* AgInLaMg4 (P4/mmm): PET-OMAD-S (machine-learned potential) (remark: doubtful: the cell and its end members may not have kept one structure) ΔH_mix relative to LaAgIn5 (P4/mmm) and LaAgMg5 (P4/mmm) -104.7 meV/atom